Computed values

Within HISS, cubic Ag3KSe4Zr (space group P-43m) (+1.6% uniaxial strain along [110]) is found to have a calculated Eg^dir of 3.196 eV, an elastic strain energy of 0.295 meV atom⁻¹ and a tension-positive uniaxial stress of 0.197 GPa.
Within DFT-HSE06, rhombohedral AsCaISr (space group R3m) is found to have a calculated Eg^dir of 2.524 eV and a direction-averaged hole mass mh (harmonic mean) of 0.622 m_e.
orthorhombic HfMgO3 (space group Cmcm) was studied in DFT-PBEsol, where its calculated Eg^dir equals 3.586 eV.
monoclinic Ge2Se3Sn2Te (space group Pm) (+4.5% uniaxial strain along [010]) was studied in DFT-HSE06, where its calculated Eg^dir equals 1.001 eV.